Computed values

* vanadium (V) (Fd-3m, cubic), (001)-oriented surface, 4.6 Å thick: DFT-r2SCAN surface energy σ 3.0 J m-2; vs measured: V (bcc, Im-3m): mean surface energy 2.5 J/m²
* LiBr, (11-20) film, about 8 Å thick, with F for the outermost Br: DFT-PBEsol mean nearest-neighbor separation 2.001 angstrom, distance between the outermost atomic planes 4.345 angstrom, first-neighbor distance from a substitutional site to the film's host atoms 1.816 angstrom
* Cd4ZnS5, (010) slab, ~10 Å thick ({110} of the parent cubic lattice), outermost S replaced by O: DFT-r2SCAN electron affinity (EA) 4.1 eV
* Y6SiTe3S2 (C2/m, monoclinic), V_S (q = 0), 36 atoms per supercell, pure elements as reference: rev-vdW-DF2 (remark: doubtful: it includes the strain energy of another functional's geometry) formation energy 5.2 eV
* Nb8C3N5 (Amm2, orthorhombic): DFT-HSE06 D(E) averaged from about 0.4 eV below to about 0.4 eV above EF 0.354 states/eV per atom
* In2AlAs2Sb (Cm, monoclinic), (010)-oriented surface, 10.8 Å thick: optB86b-vdW (remark: doubtful: it includes the strain energy of another functional's geometry) surface energy σ 0.6 J m-2
* SrCuInSe3 (P21/m): DFT-PBEsol incompressibility 48 GPa
* Sc5Sb4Te (I4/m, tetragonal), (001)-oriented surface, 8.7 Å thick: DFT-HSE06 work function Φ 3.7 eV
* Sc4BBrCl4 (C2/m, monoclinic), B_i (q = 0), calculated in a cell of 30 atoms: DFT-r2SCAN D(E) averaged from about 0.4 eV below to about 0.4 eV above EF 0.321 states/eV per atom
* Fe5Si (P4/mmm): DFT-r2SCAN unit-cell edge length a 2.952 angstrom, unit-cell parameter c 7.936 angstrom, density ρ 7.377 g/cm3, mean nearest-neighbor separation 2.460 angstrom, shortest interatomic distance d_min 2.429 angstrom
* Ca2Pd4SnSi3 (P-4m2, tetragonal), In_Sn, substitution level 1/4: DFT-r2SCAN unit-cell edge length a 4.223 angstrom, unit-cell parameter c 10.40 angstrom, average distance from the impurity site to the 4 nearest atoms 2.652 angstrom, ΔV/V (per-atom volumes) -0.061 %
* Hf4ZrS5Se5 (Cm), sheet, 1 layer: r2SCAN+rVV10 (remark: doubtful) IP 6.1 eV
* OsGe (P213): HSEsol strong-absorption edge at α = 10 × 10⁴ cm⁻¹ 1.411 eV, reflectivity at 589 nm 48.77 %, 589 nm refractive index 5.295, extinction coefficient κ (λ = 589 nm) 1.310, 193 nm refractive index 3.216, extinction coefficient κ (λ = 193 nm) 2.471
* In2TeSe (R-3m, rhombohedral), (11-20)-oriented surface, 8.5 Å thick: DFT (LDA) (remark: doubtful) work function Φ 4.5 eV
* lithium hexafluoroplatinate(IV) (Li2PtF6) (P42/mnm, tetragonal), V_Pt (q = 0), 36 atoms per supercell, pure elements as reference: DFT-r2SCAN (remark: doubtful: the cell, or its vacuum, may be too small for this result) formation energy 11.3 eV
* β-UCdO4: DD-RSH-CAM calculated max. energy gap near EF 5.270 eV, calculated gap between the highest occupied and lowest unoccupied levels 5.270 eV